Computed values

Within ωB97M-V//r2SCAN+rVV10, SiH3(NMe2) adsorbed on fluorinated monoclinic HfO2(-111), with 18.3 F per nm² (0.76 intact molecules per nm²) (remark: not checked against measurements; the surface is metastable, as it has a lower form; a bond of the surface opens) is found to have an adsorption energy, defined as E(adsorbate/surface) − E(surface) − E(free adsorbate) of -1.02 eV.
Within r2SCAN+rVV10//rev-vdW-DF2, the loss of one H atom from adsorbed CH₃CCHC to the Ru(101̄1) surface, leaving CH₂CCHC* and H* (remark: the same calculation in rev-vdW-DF2 missed its lab check) is found to have an intrinsic activation energy of the surface step, from the adsorbed reactant of 0.44 eV.
Within harmonic transition-state theory on optB88-vdW//rev-vdW-DF2, surface decomposition of SiI₃* to SiI₂* + I* on the Si termination of Mo₃Si(110) (remark: the same calculation in rev-vdW-DF2 missed its lab check on barriers) is found to have a lg(k_fwd/s⁻¹) at 200 °C of 10.9, a lg(k_fwd/s⁻¹) at 300 °C of 11.3, a lg(k_fwd/s⁻¹) at 400 °C of 11.5 and a log10 of the backward rate constant in site⁻¹ s⁻¹ at 300 °C and unit coverages of 9.8.
Within ωB97M-V/SMD//B3LYP-D4, aqueous Ge-S scission with HF as the etching species (GeH₂(OH)-SGeH₃ cluster for GeS₂) (3 added explicit waters, c(etchant) = 1 mol/L, along the associative path) (remark: this method missed its lab check) is found to have a Gibbs free energy barrier at 25 °C (largest rise from the reactants or any preceding minimum) of 72.0 kJ/mol, a log10 of the Eyring rate constant per bond (s⁻¹) at 25 °C and 1 M etchant of 0.2 and a log_10 of the per-bond second-order Eyring rate constant (M⁻¹ s⁻¹) at 25 °C in the dilute limit of 0.2.
an isolated Fe⁰–Kr⁰ atom pair (lowest-lying state found, unrestricted orbitals) was studied in scalar-relativistic r2SCAN, where its ⟨S^2⟩ at 0.25 Å separation equals 0.00, its ⟨S^2⟩ at 0.3 Å separation equals 0.00, its ⟨S^2⟩ at 0.35 Å separation equals 2.01, its ⟨S^2⟩ at 0.4 Å separation equals 6.00, its ⟨S^2⟩ at 0.45 Å separation equals 6.00 and its ⟨S^2⟩ at 0.5 Å separation equals 0.00.
inward diffusion of N at the Al/Sc-terminated Al3Sc(111) surface (1.1 N atoms/nm², from its most stable site on the surface to that up to 2.15 Å deep) was studied in rev-vdW-DF2 + harmonic transition-state theory (remark: not checked against measurements), where its log10 of the rate coefficient in 1/s at 200 °C equals 9.5, its log10 of the rate coefficient in 1/s at 300 °C equals 10.1 and its log10 of the rate coefficient in 1/s at 400 °C equals 10.6.
One N2 molecule in a-C:H network whose H atomic fraction is 36% (represented by C₉₆H₅₄) (at the bottleneck of one cell, 25-membered C ring, centered 1.52 Å from the nearest atom of the unperturbed glass, shortest contact N–H 2.10 Å) was studied in PBE0-D3(BJ) on r2SCAN+rVV10 geometries (remark: not checked against measurements; the glass is a bond-switching model; for the intact gas, which may also react with the glass), where its Ea for permeation (highest transition state on the easiest route through the glass vs. the free gas) equals 1.85 eV and its bottleneck energy of the easiest diffusion path through the glass, relative to the most stable site equals 1.51 eV.
Within r²SCAN, an O atom (bonded to 2 In, 1 Ga and 1 Zn; 3.10 Å from the defect) at an O vacancy holding one H (charge +1; as H on metal; the missing O was bonded to 2 Ga and 1 Zn; nearest metals Zn at 2.0 Å, Ga at 2.5 Å, Ga at 3.3 Å, In at 3.6 Å and In at 3.7 Å) in low-density a-InGaZnO₄ (ρ = 4.75 g/cm³) (remark: such values missed their lab check; a learned potential made the glass; includes a lasting rearrangement of the glass; the sign means little, as η is near 1) is found to have a ¹⁷O quadrupolar coupling constant C_Q of 3.32 MHz and a quadrupolar asymmetry parameter ηQ of 0.96.
Within r²SCAN, interstitial O near the interface of amorphous HfO2 on amorphous In3GaZn2O8 (0.4 Å into the amorphous In3GaZn2O8 from interface 1, bonded to 1 Hf + 1 O + 2 Zn at charge 0, bonded to 2 In + 2 Zn at charge -2) (remark: one site in one model; shallow levels aren't counted) is found to have an equilibrium charge state for EF = E_VBM of a-In₃GaZn₂O₈ of 0.00 e and a stable defect charge for the Fermi level at the bottom of the conduction band of amorphous In₃GaZn₂O₈ of -2 e.
Within transition-state theory on r2SCAN+rVV10, the reaction MoCl5 → MoCl4* + Cl* at a full inhibitor layer of acetic acid (bound by AcOH → C2H3O2* + H*; 3.2 per nm²) on bare C54-TiSi2(001) (1.57 nm² cell, gas at 10 Pa) (remark: not checked against measurements; an unconfirmed saddle; other bonds change too; the slab has a lower form; with estimated vibrations) is found to have a log10 of the backward rate constant (s⁻¹) at 400 °C of -0.6.
Within HSE06-D3(BJ)//r2SCAN+rVV10, the etch step (*N)2(*NH)SiF + HF(g) + HF(g) → (*N)2SiF2···*NH2 + HF(g) (HF adding across the Si-N back bond (to *NH), with a second HF as the proton's relay) on β-Si₃N₄(0001) with a mixed termination of 6.0 OH nm⁻² and 6.0 NH nm⁻² (computational cell spanning 1.50 nm² in the surface plane) (remark: r2SCAN+rVV10 missed its lab check on barriers; a higher saddle may lie on the way; the surface is metastable, as it has a lower form) is found to have an E_act (adsorbed reactants → TS) of 0.82 eV, an energy of the transition state with respect to the infinitely separated reactants of -0.18 eV, an Ea,rev (from an intermediate) of 0.19 eV and an overall barrier height (greatest energy of any state above any preceding one, desorption steps included) of 1.34 eV.
gaseous TiCl3(OiPr) (name: trichloro(isopropoxo)titanium) was studied in B2GP-PLYP-D3(BJ)//ωB97X-D3(BJ) (remark: not checked against measurements; the ion is at best metastable), where its adiabatic ionisation potential (AIP) equals 10.21 eV.
The reaction Si-O + H2O → Si-OH + H-O of one molecule with one Si-O bond in amorphous SiO2 with one OH group to six Si (modelled as Si36O75H6) (at one 1.61 Å bond picked as typical, with the attacked Si bonded to 4 O, and the leaving O to 2 Si at an angle of 171° to the bond) was studied in rev-vdW-DF2 on r2SCAN+rVV10 geometries (remark: the same calculation in r2SCAN+rVV10 missed its lab check on reaction energies; the glass is a bond-switching model), where its ΔEr with respect to the isolated gas molecule and the empty glass host (exothermic if < 0) equals -0.06 eV.
C (space group Fd-3m) (in uniaxial strain normal to (110), lateral lattice held) was studied in RPBE (remark: past the first instability in r2SCAN), where its true stress σ at a tensile strain of 21% equals 108.1 GPa, its true stress σ at a tensile strain of 24% equals 108.9 GPa, its true stress σ at a tensile strain of 27% equals 107.1 GPa and its true stress σ at a tensile strain of 30% equals 102.5 GPa.
Within LAK on r2SCAN geometries, a Zn atom (bonded to 4 O at 1.92 to 2.20 Å) in amorphous In-Ga-Zn-O (In:Ga:Zn = 1:3:2) (pristine, quenched model 1) (remark: such values missed their lab check; a learned potential made the glass) is found to have a ⁶⁷Zn quadrupolar coupling constant C_Q of 28.0 MHz.
a TaN(001)/a-SiO₂/TaN(001) stack with 4.0 × 10¹⁴ cm⁻² of additional O (heterointerface 1) was studied in LAK (remark: one small model of the interface; the same calculation in HSE06 failed its lab check on electron barriers), where its metal/oxide valence band offset, EF − EV(oxide) equals 3.49 eV.